Computed values

Calculations on the HfZrCuSi4 (001) surface (#63) (3.7 Å film) with DFT (r2SCAN) yield a mean distance to the nearest neighbour of 2.423 Å, a distance between the film's outermost nuclei of 2.671 Å and a shortest distance between two atoms of 2.245 Å.
With DFT (r2SCAN), we obtain for MgYRh2SnSi (#12) a mean distance from Sn to its 4 nearest neighbours of 2.706 Å and a mean distance from Si to its 4 nearest neighbours of 2.448 Å.
Calculations on ZnGa2SiAs4 (I-42m) with DFT (r2SCAN) yield a bulk modulus of 74 GPa.
With r2SCAN+SOC, we obtain for the Si_As defect (8-fold site) in La2Ir4InAs3 (#115) (1 in 12) (remark: doubtful: it includes the strain energy of another functional's geometry) a substitution energy of -0.21 eV.
With DFT (LDA), we obtain for the neutral Ge_Au defect in Ba3Au2Ge4 (#12) (27-atom cell, from the pure elements) (remark: doubtful: it includes the strain energy of another functional's geometry) a defect formation energy of 0.19 eV.
Calculations on a neutral Ge vacancy in CaGeO3 (R-3) (40-atom cell) with PBE0 yield a calculated widest gap near the Fermi level of 3.174 eV, a calculated gap between filled and empty levels of 0.000 eV, a net spin moment of the cell of 2.001 μB and a largest spin moment on one atom of 0.631 μB.
With r2SCAN+D3(BJ), we obtain for the (10-10) surface of Mg3Y3IrPt2 (P-62m) (12.6 Å film) a surface energy of 1.50 J/m2.
With optB88-vdW, we obtain for the neutral Vac_Ru defect (next to 6 Ru and 8 Ti) in ScTi2Ru3 (#123) (54-atom cell, from the pure elements) (remark: doubtful: it includes the strain energy of another functional's geometry) a defect formation energy of 2.60 eV.
With DFT (r2SCAN), we obtain for YPd6Ga4 (#187) a density of states within about 0.4 eV of the Fermi level of 0.387 states/eV per atom.
With DFT (LDA), we obtain for the (0001) surface of Fe2Co3 (R-3m) (8.1 Å film) (remark: doubtful) a magnetocrystalline anisotropy per area of the film (positive for an easy axis) of 1.340 mJ/m².
With DFT (r2SCAN), we obtain for NbZrTi2As2 (#63) an elastic Debye temperature of 416.9 K.
Calculations on ordered Li3PTe3.5Se0.5 (#6) with DFT (r2SCAN) yield a volume of 29.2 Å³/atom.
With DFT-PBEsol, we obtain for the Y3Ru2Zn (101) surface (#123) (12.9 Å film) a work function of 3.46 eV.
Calculations on Pd3V2S8 (#164) with vdW-DF yield a mean electron mass of 0.84 m_e.
With DFT (r2SCAN), we obtain for La2Y2Ge2O (I4/mmm) a lattice constant a of 4.571 Å and a lattice constant c of 16.37 Å.
Calculations on ordered Rb0.5K0.5MgBi (#99) with hybrid DFT (HSE06) yield a calculated widest gap near the Fermi level of 0.920 eV and a calculated gap between filled and empty levels of 0.920 eV.